DFT results

| crystal | space group | theory | mixing energy relative to MgGaAlSe2Te2 and MgGaAlSe2S2 in the C2 structure [meV per atom] |
|---|---|---|---|
| MgGaAlSe2TeS | P1 | revM06 | 10.46 |